DFT results

CdIn2Te2 (space group Cmc21) was studied in r2SCAN+rVV10, where its formation energy equals -0.3 eV per atom.
Within G₀W₀@r2SCAN (with r2SCAN's spin-orbit coupling added), K2NbSbO6 (space group R-3m, No. 166) is found to have a computed least direct gap by G0W0 with spin-orbit coupling of 3.54 eV and a computed excess of the least direct gap over the band gap by G0W0 with spin-orbit coupling of 0.00 eV.